DFT results

| Compound | Symmetry | Theory | Result |
|---|---|---|---|
| NbLi2O3 | C2/m, #12 | DFT-r2SCAN | B/G 1.62; longitudinal speed of sound 6.85 km s⁻¹; speed of sound (transverse waves) 3.98 km s⁻¹; mean sound speed 4.42 km s⁻¹; Debye temp. 620 K; minimum phonon thermal conductivity 1.8 W/m-K |
| PuNp6O12 | P-1, #2 | r²SCAN+U | distance between the nearest neptunium and oxygen atoms 2.26 angstrom; distance between the nearest plutonium and oxygen atoms 2.32 angstrom |
| double perovskite OsTbBa2O6 | - | DFT-r2SCAN | M_tot (excl. 4f) 0.00 μB per formula unit |
| Be2MgRb2Se4 | C2/m, #12 | DFT-r2SCAN | 4p orbital population per Rb atom (occupied states) 6.0; VBM-referenced center of mass of the occupied Rb 4p partial DOS -11.03 eV; 4p orbital population per Se atom (occupied states) 4.9; VBM-referenced center of mass of the occupied Se 4p partial DOS -2.03 eV |